Crystal, Space group, Case, Method, Bader charge on Zn at the saddle point [e], Local magnetic moment on Zn in the transition state [Bohr magnetons], V_rel (saddle point) [Å³], Nearest zinc-nitrogen distance at the transition state [Å], Nearest zinc-aluminum distance at the transition state [Å], Nearest zinc-titanium distance at the transition state [Å]
AlTiN2, I41/amd, "Zn_{i} diffusion, alloy with ordered site occupancies", r2SCAN, 0.72, 0.0, 20.2, 1.82, 2.02, 2.20